Task: estimate the r2SCAN, against HSE06's band edges result for a substitutional scandium impurity at the titanium site in Pb3TiO5 in P21.
Answer: defect's donor level, below the conduction-band bottom 3.22 eV, defect's acceptor level, above the valence-band top 0.47 eV, defect's deepest level, from the nearer band edge 0.47 eV, peak of the defect's emission 2.25 eV and defect's classical barrier to capture 1.50 eV

Task: estimate the r2SCAN+rVV10 result for ZnGeTeO6 in P312.
Answer: volume 10.7 Å³ per atom

Q: What does DFT-r2SCAN give for Sc3MgAg4 in P4/mmm?
A: The net magnetic moment is 0.00 μB per atom.

Task: estimate the DFT-r2SCAN result for Ni7Cu2 in P-3m1 (remark: the magnetic order is undecided).
Answer: largest atomic moment 0.81 μB, magnetisation 0.59 T, size of the spin polarisation at Fermi level 70 % and lead of parallel spins over the best other order 0.0 meV per magnetic atom